Calculated properties

## potassium hexafluorotantalate [Fm-3m, No. 225]
PBEsol results
εs: 3.5

## CuAg₂Al₃S₆ [C2, No. 5]
r2SCAN results
εs: 7.7

## NaTlCdSe₂ [C2/m, No. 12]
PBEsol results
remark: doubtful
εs: 17.1

## Zn₄Si₃GeN₈ [P1, No. 1]
PBEsol results
εs: 9.9

## BeCdO₂ [I-42d, No. 122], 12 GPa
PBEsol results
εs: 11.1

## LaLuY2O6 [Pm], -0.5% uniaxial strain along [100]
PBEsol results
εs: 20.5

## CaPdBi₂O₆ [R3, No. 146]
r2SCAN results
εs: 40.7

## LiYSTe [P3m1, No. 156]
r2SCAN results
εs: 11.4

## Zn₂AlGa₃O₈ [R-3m, No. 166]
r2SCAN+D4 results
εs: 9.9

## tetragonal potassium azide [I4/mcm, No. 140], [100] axis strained uniaxially by -1%
r2SCAN results
εs: 5.2
observed: unstrained KN3 (I4/mcm): static permittivity = 6.9

## two-layer pseudowollastonite (calcium metasilicate), -1% equibiaxial strain in (001)
r2SCAN results
εs: 8.9
observed: unstrained CaSiO3 (α, C2/c): static permittivity = 6.82 (ceramic, microwave frequency)

## Na₂LaBiSeS₃ [Pm, No. 6]
PBEsol results
εs: 32.3